formula; space group; case; observed; method; remark; result
SnGe7Si2; Cm; -; -; DFT (PBEsol); -; mean density of states in a window of roughly ±0.4 eV centred on EF 0.070 states/eV per atom
AlInSb₂; P3m1; Ga at the Al position, biaxial ε∥ = -1% on (0001), doping level 1/9; -; DFT (PBEsol); -; "cell length a 4.425 Å; lattice constant c 7.392 Å; average distance from the dopant site to its 4 nearest neighbors 2.672 Å; relative change in mean atomic volume -0.038 %"
SnLiMg; F4̄3m; (110) face, slab thickness = 6.7 Å; -; DFT (PBEsol); -; mean density of states in a window of roughly ±0.2 eV centred on EF 0.654 states/eV per atom
NbBi₂Y₄SbO₁₄; C2/m; -; -; DFT (PBE); -; "mean Sb–neighbor distance (6 nearest neighbors) 1.986 Å; mean Nb–neighbor distance (6 nearest neighbors) 1.985 Å"
WRuN₂; P3m1; neutral Ru monovacancy, calculated in a cell of 36 atoms; -; DFT (PBE); -; "average outward relaxation of the first-neighbor shell around the defect 0.207 Å; largest atomic shift in the host crystal 0.228 Å"
Zn₂CdMgS₄; P3m1; -; -; DFT (PBEsol); without LO-TO splitting; top zone-centre optical mode 379 cm⁻¹
CrB-type NiB; -; (001) face, slab thickness = 5.9 Å; -; DFT (PBEsol); -; WF 5.26 eV
Mo3Sb7; Im-3m; Ge substituting for Sb (7-fold site), 1 in 28; -; TPSS; doubtful; mean density of states in a window of roughly ±0.4 eV centred on EF 0.723 states/eV per atom
Mo₆W; R3̄; -; -; DFT (PBEsol); -; mean density of states in a window of roughly ±0.2 eV centred on EF 0.609 states/eV per atom
TiNbN2; P-6m2; -; -; MACE-MPA-0 (machine-learned potential); -; incompressibility 289 GPa
HgCd₂Cl₆; C2/m; isolated sheet, 2L; -; PBE+D3(BJ); -; electron affinity (EA) 4.93 eV
stishovite (SiO2); P42/mnm; (100) surface, 6.3 Å film; SiO2 (phase not stated): electron affinity = 0.9 eV; DFT (PBEsol); -; electron affinity (EA) 4.05 eV
SnSi₃CGe₃; Amm2; -; -; DFT (r2SCAN); -; atomic volume 19.8 Å3/atom
Ag₂Sr; Imma; neutral Sr monovacancy, 24-atom host supercell, Ag-rich regime; -; MACE-MPA-0 (machine-learned potential); -; formation enthalpy 1.36 eV
Ga₃AlIn₄N₈; Pm; -; -; DFT (PBE); -; atomic volume 13.7 Å3/atom
Al₂Ga₂InAs₅; Cm; (010) face, slab thickness = 4.1 Å; -; PBE0@PBE; -; IP 6.12 eV
lonsdaleite (C); P6₃/mmc; (101̄0) face, 8.7 Å thick hydrogen-passivated film; -; HSEsol; -; electron affinity (EA) 0.83 eV
SnCuO₂; P4mm; -; -; rev-vdW-DF2; -; "mean density of states in a window of roughly ±0.2 eV centred on EF 0.454 states/eV per atom; mean carrier speed at the Fermi energy 3.276 10⁵ m/s"
rocksalt YSb; Fm3̄m; neutral Sb monovacancy, 32-atom host supercell, Y-rich regime; -; vdW-DF2; doubtful: it includes the strain energy of another functional's geometry; formation enthalpy 0.70 eV
ZrHfO₄; I4̄m2; -; -; DFT (PBEsol); -; calculated energy gap 4.02 eV
Sb₂Ge₂Se₅; P3̄m1; -; -; DFT-LDA; -; maximum zone-centre vibrational frequency of the computational cell 211.1 cm⁻¹
CuAg; R3̄m; (112̄0) face, slab thickness = 5.5 Å; -; DFT (PBEsol); -; E_surf 1.33 J/m^2
Ge4SSe2Te; Pm; -; -; rev-vdW-DF2; -; "cell length a 4.468 Å; b 3.919 Å; lattice constant c 11.01 Å"
GeSiN2O; P21; (001) surface, 9.6 Å film; -; DFT (r2SCAN); -; IP 6.75 eV